crystal; symmetry; system; method; remark; result
4H-SiC(0001) surface with one OH group bonded to each topmost Si; -; reaction O-H* + MoCl5 → O-MoCl4* + HCl, 0.98 nm² surface unit cell, gas-phase pressure of 10 Pa; transition-state theory on optB88-vdW//r²SCAN+rVV10; "not checked against measurements; on the hexagonally stacked one of this polytype's two terraces"; "Arrhenius activation energy of desorption of the gaseous product (250 °C) 0.28 eV; log10 of the rate constant of desorption of the gaseous product in s⁻¹ (250 °C) 11.7"
amorphous InGaZnO4; -; "Zn atom (bonded to 5 O; 3.58 Å from the defect) at interstitial H (charge -1; as a hydroxyl; nearest metals Zn at 2.5 Å, Zn at 2.5 Å, Ga at 2.7 Å, In at 2.9 Å and Ga at 3.0 Å)"; HSE06 on r²SCAN geometries; "such values missed their lab check; a learned potential made the glass; it may ionize in a larger cell; metals trap two of the electrons, and in HSE06 such forms are almost never as stable as charge +1"; quadrupole coupling C_Q of ⁶⁷Zn 28.5 MHz
c-indium oxide; -; Si–Si defect pair (SiIn–SiIn), charge +2, on the In site with 6 O at 2.13 to 2.23 Å, atom: O with 1 Si at 1.69 Å and 2 In at 2.35 to 2.48 Å, 1.7 Å from the defect; r²SCAN ΔSCF; such values missed their lab check; "core-level O 1s binding-energy shift (relative to the perfect crystal) 1.14 eV; initial-state part of the O 1s shift (relative to the perfect crystal) 0.80 eV; final-state (screening) part of the O 1s shift (relative to the perfect crystal) 0.34 eV"
gas-phase DEA reaction BH2I + e⁻ → BHI⁻ + H; -; -; ωB97M-V//ωB97X-D3(BJ); not checked against measurements; thermochemical threshold energy at 0 K 3.24 eV
CH2CCHCH* + O* → CH2CCHC* + OH* on Rh(111); -; -; harmonic transition-state theory on optB88-vdW//rev-vdW-DF2; the same calculation in rev-vdW-DF2 missed its lab check on barriers; "log10 of the forward rate constant in s⁻¹ (200 °C, per site at unit coverages) -0.3; log10 of the forward rate constant in s⁻¹ (300 °C, per site at unit coverages) 2.1; log10 of the forward rate constant in s⁻¹ (400 °C, per site at unit coverages) 3.7; log10 of the backward rate constant in s⁻¹ (300 °C, per site at unit coverages) 4.4"
aqueous-phase reaction of F⁻ with SiH2(OH)-SiF3 (Si cluster model) that breaks the Si-Si bond; -; extra explicit waters: 3, etchant: 1 M, mechanism: associative; PBE0-D3(BJ)/SMD//B3LYP-D4; "this method missed its lab check; the change with temperature is unreliable"; log10 of the Eyring rate per bond in s⁻¹ (80 °C, 1 mol/L of etchant) 5.9
β-Si3N4(0001) with 6.0 NH2 and 6.0 NH per nm²; -; "Cl atom (in Cl3H3MoN2; bonded to Mo; one of 3 alike) of the adsorbed product of the step N-MoCl4* + N2H4 → N-MoCl3(NHNH2)* + HCl (earlier: MoCl5 binds at N-H and loses Cl as HCl), coverage 0.67 per nm²"; HSE06 ΔSCF on r²SCAN+rVV10 geometries; "not checked against measurements; the product may have lower forms"; core-level Cl 2p3/2 binding-energy shift (relative to Cl bonded to H in gaseous HCl) -5.48 eV
monoclinic HfO2; P21/c; Si on Hf's site next to interstitial Cu, in its lowest form at each charge; r2SCAN; not checked against measurements; "relaxation volume (charge +2, Fermi level at the valence band top) -0.5 Å³; relaxation volume (charge +2, Fermi level at the conduction band bottom) 1.3 Å³"